{"compound": "4H-silicon carbide", "space_group": "P63mc, #186", "system": "(Be_Si + O_i) complex, 4H polytype, charge -1, spin 1/2, on the quasi-cubic site of Si, about Cs symmetry, nucleus: C with 4 Si at 1.85 to 1.90 Å, 2.82 Å from the atom with the most spin, mean of 2 alike", "method": "HSE06", "carbon-13 contact hyperfine coupling [MHz]": 11.6, "dipolar part of the ¹³C hyperfine interaction, (A∥ − A_iso)/2 [MHz]": 2.46, "Voronoi spin population of the atom [electrons]": 0.021, "net s-electron spin within the atom's projector augmented-wave sphere [electrons]": 0.002, "site-projected net spin of p character (PAW sphere) [electrons]": 0.011}